Calculated properties

crystal	space group	system	theory	cell volume per atom [A^3/atom]
NbVN2	Imm2	-	MACE-MPA-0 (machine-learned potential)	10.0
Hf2Ti3N5	Immm	-1.5% biaxial strain in the (010) plane	PBEsol	10.0